DFT results

compound & symmetry & case & method & remark & result & observed \\
\hline
Cl3 Cr2 F3 & - & Co at the Cr position in a sheet, 12.5% Co substitution & PBE+U & doubtful & ionization potential 7.5 eV & - \\
C1 Hf1 N2 Ti2 & Immm & (010) face, 8.8 Å thick & r²SCAN & - & work function 2.9 eV & - \\
In2 N1 P5 Sc3 Y1 & C2/m & - & PBEsol & - & density of states within about 0.4 eV of the Fermi level 0.200 states/eV per atom & - \\
Al1 N3 Sc2 & Immm & (001) face, 18.3 Å thick & PBEsol & - & electron affinity 2.8 eV & - \\
Mo1 Te2 & - & isolated sheet & PBE & - & lattice constant a 3.566 Å; height between the outermost atoms 3.624 Å & - \\
Al1 Ga2 Li3 O6 & C2/m & - & LDA & - & formation energy -2.6 eV/atom & - \\
zinc-blende GaP & F-43m & (110) face, 11.7 Å thick & r²SCAN & - & electron affinity 4.1 eV & electron affinity 3.45 eV (single crystal, (110) face, cleaved surface, approximate preliminary value, photoemission) \\
alpha-quartz BeF$_{2}$ & P3$_{1}$21 & O at the F position, 1/18 substitution & optB86b-vdW & - & theoretical widest gap near the Fermi level 6.141 eV; theoretical gap between filled and empty levels 0.920 eV & - \\